Computed values

According to HSE06, YGa4ScN6 (C2/m) has an average distance from Y to its 6 nearest neighbors of 2.303 Å and an average distance from Ga to its 6 nearest neighbors of 2.172 Å.
At the HSE06 level, YMoN3 (P21/m) shows an average distance from Y to its 6 nearest neighbors of 2.362 Å.
According to HSE06, Y3LuSc4In2N10 (C2) has an average distance from Y to its 6 nearest neighbors of 2.365 Å and an average distance from Lu to its 6 nearest neighbors of 2.366 Å.
At the HSE06 level, YBi2Cu3O6 (C2/m) shows an average distance from Y to its 6 nearest neighbors of 2.281 Å and an average distance from Bi to its 6 nearest neighbors of 2.388 Å.